Computed values

rearranged form of amorphous HfO2 with F, then modified (O replaced by 2 F: 2.5 per nm²), recoil ejection of HfF4 from the surface, kick along the outward normal to the group HfF4 as a whole with ligands that it shared with its neighbours, which has 1 Hf-F, 1 Hf-O and 3 F-Hf bonds to the surface and whose Hf lies 1.86 Å below the highest atom, 1.19 nm² cell at 0 K
functional: r2SCAN+rVV10 on r2SCAN geometries
remark: not checked against measurements; a learned potential made the glass
unrelaxed removal energy of neutral HfF4 (all atoms fixed): 12.04 eV